Compound	Case	Theory	d(Si–O) for the bond to the leaving group [Å]	Magnitude of the imaginary vibrational frequency [1/cm]	Interatomic distance r(Si-F) for the developing bond [Å]	Angle of the bond being formed to the leaving-group bond [°]
first transition state in the aqueous cleavage of the Si-O bond of Si(OSiH3)(CH3)2-OSiH3 (a cluster model of a low-k organosilicate) by HF with HCl	3 further explicit waters, etchant at 1 mol/L, its parts already together, associative path; at this point: Si-F forms and 3 H transfers	B3LYP-D4/C-PCM	1.836	400	1.994	175